A Zn atom (bonded to 4 O at 1.91 to 2.04 Å) in amorphous oxide with a metal composition of In:Ga:Zn = 1:1:2 (quenched, defect-free, sample ID 3) was studied in r²SCAN with semicore states (remark: such values missed their lab check; a learned potential made the glass), where its ⁶⁷Zn C_Q equals 19.7 MHz.

CH₃CHCH* on Al/Sc-terminated Al₃Sc(111) was studied in RPBE//rev-vdW-DF2 (remark: the same calculation in rev-vdW-DF2 missed its lab check), where its E_form using CH₄ gas and H₂ gas as references equals 3.35 eV.

The reaction C4H10O3P* + H2 → BuPO3H2 + H* at a full inhibitor layer of butylphosphonic acid (bound by BuPO3H2 → PC4H10O3* + ½ H2; 5.7 per nm²) on bare Ru(0001) slab (1.57 nm² slab cell, gas phase at 10 Pa) was studied in transition-state theory on r²SCAN+rVV10 (remark: this method missed its lab check on layers' densities and losses; includes a rearrangement of the surface), where its activation energy for reaction out of the adsorbed state from the Arrhenius equation at 250 °C equals 0.68 eV, its log10 of the attempt frequency for reaction from the adsorbed state in s⁻¹ at 250 °C equals 12.2 and its log10 of the forward rate constant from the adsorbed state (s⁻¹) at 250 °C equals 5.7.

The reaction GeH4(g) → GeH3* + H* (dissociative adsorption) at the two atoms of one dimer (bare Si and bare Si) on Si(001)-(2×1):Br surface, apart from the reacting sites (surface cell area 2.36 nm²) was studied in transition-state theory on r²SCAN+rVV10 (remark: this method missed its lab check on barriers), where its log k (base 10, s⁻¹) referenced to the adsorbed state, T = 1000 °C equals 11.5.

Pca2₁ HfO₂ with 3.12% Sr on cation sites, compensated by vacancies on 1.56% of O sites (film orientation (111), biaxial strain +3%, one Hf₃₁SrO₆₃ SQS, switching path: uniform, polar ↔ spacer layer swap) was studied in r²SCAN+rVV10, where its mean distance moved by the anions relative to the cations equals 0.467 Å and its path-averaged effective charge of an anion equals -1.93 e.

Within rev-vdW-DF2//r²SCAN+rVV10, the reaction HfCpCl3 → Hf(C5H5)Cl2* + Cl* (HfCpCl3 = trichloro(cyclopentadienyl)hafnium) at a full inhibitor layer of acetylacetone (enol) (bound by Hacac → C5H7O2* + ½ H2; 2.7 per nm²) on bare W(110) (1.48 nm² cell) (remark: not checked against measurements) is found to have a reaction energy from the separated reactants to the adsorbed products of 1.16 eV.

Within rev-vdW-DF2, decomposition of surface-bound CNH₂ to CNH* and H* on Ru/Si-terminated CsCl-type RuSi (110) (remark: this method missed its lab check) is found to have an E_a from the adsorbed reactant of 1.32 eV.

an interstitial O2 molecule in amorphous In-Ga-Zn oxide (In:Ga:Zn = 3:2:1) (at a site beside a void where it rests at charge 0 as a triplet O2 molecule, with O bonded to no metal, and O bonded to In at 2.58 Å) was studied in HSE06 (relaxed in HSE06) (remark: a learned potential made the glass; not checked against measurements, and a related check on crystals missed; one site in one model), where its effective Hubbard correlation energy U of the defect equals 0.39 eV.

La in place of Hf at the 180° domain wall on (010) in polar orthorhombic (Pca21) HfO2 (with the tetragonal pattern kept and the polar layers in register, at -1% biaxial strain across the polar axis, charge -1, defect at (0, 0, 0) of the non-polar parent's cell, one defect per 53 Å² of wall) was studied in HSE06 on r²SCAN+rVV10 geometries (remark: not checked against measurements; the wall slides freely from some places; uncorrected for its images' field, which can attract the wall), where its defect–domain-wall binding energy (positive = attractive) equals 0.241 eV.

Within B3LYP-D4/C-PCM, the third intermediate in the aqueous cleavage of the Si-O bond of Si(OH)2(O⁻)-OSiH3 (a cluster model of SiO2 in an alkali) by water (helped by H3PO4) (3 further explicit waters, etchant at 1 mol/L, associative path; at this point: adduct) is found to have a Si–O(leaving group) distance of 1.958 Å.

A bismuth dopant on a silicon site (BiSi) in alpha-quartz SiO₂ (lowest-energy structure taken separately for each charge) was studied in HSE06 hybrid DFT (remark: not checked against measurements), where its trap level E_t − E_v (+1/0) equals 2.04 eV, its pressure coefficient of ε(+1/0) − E_V equals 109 meV/GPa and its linear pressure coefficient of E_CBM − ε(+1/0) equals -4 meV/GPa.

Within optB88-vdW//rev-vdW-DF2, the cleavage of surface-bound AlBr into adsorbed Al and Br atoms on the Al-terminated (110) facet of Al₃Ta (remark: the same calculation in rev-vdW-DF2 missed its lab check; the saddle is mainly another motion than the bond's breaking) is found to have a saddle-point energy with respect to the gaseous reactant of -1.35 eV.

An O atom (bonded to 2 Ge of the surface) of reacted N2O (split into N2 (with no bond to the surface) and O (on Ge)) on bare Ge(100), with buckled dimers (p(2×2)) (coverage 0.78 per nm²) was studied in r²SCAN ΔSCF on r²SCAN+rVV10 geometries (remark: other products may be lower), where its E_B(O 1s) (adsorbate-free surface E_vac = 0, calibrated to one experimental line) equals 534.76 eV.

Within ωB97X-D3(BJ), gaseous SeH(SMe)⁻ (doublet, anion of: hydrido(methanethiolato)selenium) is found to have a distance from central Se to ligand H of 1.464 Å, a distance between Se and S of 2.820 Å and a ∠H–Se–S of 87 °.

Within r2SCAN meta-GGA, H_i defect in amorphous In-Zn oxide, cation ratio In:Zn = 1:2 (mean over O[2In+1Zn] environments) (remark: a learned potential made the glass; not checked against measurements) is found to have an energy relative to the mean O site, charge state +1 of -0.22 eV.

Within r²SCAN ΔSCF on r²SCAN+rVV10 geometries, a C atom (bonded to 2 H and 2 C; C-C 1.48 to 1.52 Å) of intact adsorbed Ru(EtCp)2 on pristine RuAl (110) facet (at a coverage of 1.00/nm²) (remark: its lab check passed, but had no case like this; partly dissociated, with a bond stretched by over 18%; at best metastable, as a reacted form is lower) is found to have a BE(C 1s) relative to the Fermi edge with single-line experimental calibration of 285.15 eV.

Within RPBE//rev-vdW-DF2, Ir(cyclo[CCH2CH2CHCHCH2CH2CH])Cp adsorbed on Ir(111) (remark: the same calculation in rev-vdW-DF2 missed its lab check) is found to have a ΔE_f (vs. Ir(s), CH₄(g), H₂(g)) of 15.64 eV.

An arsenic vacancy defect (VAs) in zinc-blende GaAs [F4̄3m] (lowest-energy structure taken separately for each charge) was studied in r2SCAN meta-GGA, where its lowest principal value of the force dipole tensor at defect charge q = +1, Fermi level at the top of the valence band (positive when it dilates the crystal) equals -9.6 eV, its intermediate principal component of the defect elastic dipole in charge state +1, Fermi energy at the valence-band maximum, positive for a defect that expands the host equals -0.9 eV and its largest principal value of the elastic dipole tensor in charge state +1 with the Fermi level at the VBM (positive for lattice expansion) equals 0.6 eV.

Within PBE0-D3(BJ)/SMD//B3LYP-D4 with no outer waters, the aqueous conversion of [MoO3(C2H4NO2)(H2O)]⁻ (distorted octahedral, singlet, ligand bound by 1 amine N and 1 carboxyl O) to [MoO2(C2H4NO2)(OH)2]⁻ (octahedral, singlet, ligand bound by 1 amine N and 1 carboxyl O) (balanced by liquid water; ligand, in any protonation state: glycinate) (remark: not checked against measurements) is found to have a change in standard Gibbs free energy at 25 °C of 8.0 kJ mol⁻¹.

An O atom (neighbours Ga at 1.82 Å (which has 4 O), In at 2.10 Å (5 O), In at 2.13 Å (6 O)) in low-density a-InGaZnO₄ (ρ = 4.75 g/cm³) (quenched, defect-free, sample ID 2) was studied in r2SCAN meta-GGA (remark: not checked against measurements; a learned potential made the glass), where its O 1s binding energy shift without final-state effects, relative to the O average in the defect-free film equals -0.18 eV.

A manganese dopant on a silicon site (MnSi) in 4H-SiC (4H polytype, quasi-cubic Si site, q = +1, spin moment 2 μ_B, defect density 1e20 cm⁻³, without phonon-carrier scattering) was studied in r²SCAN + T-matrix and Boltzmann transport (remark: this method missed its lab check on dopants that give free carriers; the defect's scattering is probably a little low; leaves out scattering by the defect's spin or reorientation), where its phonon thermal conductivity normal to the c-axis at 300 K equals 249 W m-1 K-1 and its κ_ph(300 K) along c equals 217 W m-1 K-1.

Mg and Si co-doped wurtzite GaN (4.17% and 4.17% of cation sites, respectively) (fully relaxed Ga₄₄Mg₂Si₂N₄₈ supercell, one special quasi-random structure) was studied in DFT-LDA (remark: not checked against measurements), where its thickness-mode electromechanical coupling coefficient kt² equals 1.9 %.

MoO2Cl2 adsorbed on native oxide of molybdenum, modeled as amorphous MoO₃ with 4.1 OH per nm² (1.46 nm² slab cell, gas phase at 10 Pa) was studied in transition-state theory on optB88-vdW//r²SCAN+rVV10 (remark: not checked against measurements; one patch of a glass that a learned potential made), where its common logarithm of the fraction of sites occupied by the intact molecule at equilibrium at 250 °C, disregarding reactions equals -5.3.

monoclinic (P21/c) Hf0.5Zr0.5O2 with La on 12.5% of the cation sites and compensating vacancies on 3.12% of the O sites (clamped to the polar phase's (001) plane at -2% biaxial strain, in its own lowest orientation, one quasi-random Hf14Zr14La4O62 cell) was studied in DFT (PBEsol) (remark: not checked against measurements), where its minimum pseudocubic lattice parameter equals 5.004 Å, its pseudocubic lattice parameter b_pc, with a_pc ≤ b_pc ≤ c_pc equals 5.173 Å and its max(a_pc, b_pc, c_pc) equals 5.433 Å.

Within transition-state theory on optB88-vdW//r²SCAN+rVV10 (no better than guessing on published processes), the initial uptake of bis(cyclopentadienyl)ruthenium after the inhibitor acetylacetone (enol) (100 Pa; a full layer wherever it stays) on clean TiN(100) versus NH₂/NH-terminated amorphous Si₃N₄ (4.3 and 4.3 nm⁻², respectively) (under 10 Pa of precursor) (remark: r2SCAN+rVV10 missed its lab check on sticking probabilities; first steps on ideal surfaces, not a film's selectivity; one patch of a glass that a learned potential made; the slab has a lower form; this approach missed its lab check on selectivity; uptake on TiN(100) may be too low) is found to have a decades of uptake selectivity, TiN(100) over Si₃N₄, at 150 °C of 6.7, a decades of uptake selectivity, TiN(100) over Si₃N₄, at 250 °C of 5.6 and a decades of uptake selectivity, TiN(100) over Si₃N₄, at 350 °C of 4.9.

Within LAK on r²SCAN geometries, 4H-SiC (P63mc) with Te on 6.25% of the C sites (3.0×10²¹ cm⁻³) (periodic array of neutral dopants, site beside 4 Si (hexagonal), at the undoped r2SCAN lattice, site symmetry 3m, no spin-orbit coupling) (remark: not checked against measurements; another form is close in energy, and other methods may prefer it; one dopant per cell can't show mixed charge states) is found to have a number of free carriers each dopant contributes to the host bands of 0.00.

Within r²SCAN+rVV10, one Pb atom on free-standing pristine monolayer 1T-PtSe2 (at the transition state for passing through) is found to have a magnitude of z relative to the sheet midplane of 0.04 Å, a Bader effective charge of Pb, positive for electron loss of 0.89 e, a μ_Pb (Hirshfeld) of 0.00 μB, a total magnetization of 0 μB, a nearest-neighbour Pb–Pt distance of 2.60 Å and a nearest-neighbour Pb–Se distance of 2.70 Å.

Within LAK + Boltzmann transport with a constant mean free path, Nb₇B₆C₃ [Cmmm] (r²SCAN geometry, a < c < b setting) (remark: the same calculation in r2SCAN missed its lab check; so anisotropic that a polycrystal's value can lie far from the mean) is found to have an ordinary Hall coefficient R_0 at 295 K in a weak field parallel to a (negative for electron-like carriers) of -5.45 ×10⁻¹⁰ m³/C, an ordinary Hall coefficient R_0 at 295 K in a weak field parallel to b (negative for electron-like carriers) of -9.51 ×10⁻¹⁰ m³/C, a low-field ordinary Hall coeff. (295 K, B ∥ c, n-type negative) of -3.12 ×10⁻¹⁰ m³/C and an ordinary Hall coefficient R_0 in the weak-field limit at 295 K, averaged over directions (negative for electron-like carriers) of -6.03 ×10⁻¹⁰ m³/C.

The intrinsic-type stacking fault on the (111) plane of ZnSe [F4̄3m] was studied in LDA on r²SCAN geometries (remark: the same calculation in r2SCAN missed its lab check), where its fault energy per unit area equals 23.0 mJ/m².

Within PBEsol ΔSCF on r²SCAN+rVV10 geometries, a Si atom (bonded to 3 Cl and Si) of intact adsorbed Si2Cl6 on bare MgO(100) (coverage 0.71 per nm²) (remark: not checked against measurements; a bond of the surface opens) is found to have a Si 2p3/2 binding energy minus that of Si bonded to 3 Cl and Si in gaseous Si₂Cl₆ of -2.03 eV.

The ruthenium interstitial (Ruᵢ) in corundum (Al₂O₃) (total magnetic moment 2 μB for q = 0 and 1 μB for q = -1) was studied in HISS + one-dimensional multiphonon theory with HSE06 coupling (remark: the spin is unsure; a lower electronic state was found; one charge is never the lowest (negative U); one vibration describes it poorly; such values missed their lab check badly, and real capture can be far faster), where its direct nonradiative multiphonon electron capture cross section at T = 300 K, initial charge state 0 equals 4e-22 cm².

An O atom (bonded to 4 Zn; 3.65 Å from the defect) at interstitial H (charge -1; as a hydroxyl; nearest metals Zn at 2.4 Å, Zn at 2.4 Å, Zn at 2.6 Å, Zn at 2.6 Å and Zn at 2.7 Å) in a-Ga-Zn-O (cation ratio Ga:Zn = 1:5) was studied in HSE06 on r²SCAN geometries (remark: such values missed their lab check; a learned potential made the glass; metals trap two of the electrons, and in HSE06 such forms are almost never as stable as charge +1; includes a lasting rearrangement of the glass; the sign means little, as η is near 1), where its C_Q(¹⁷O) equals -2.64 MHz.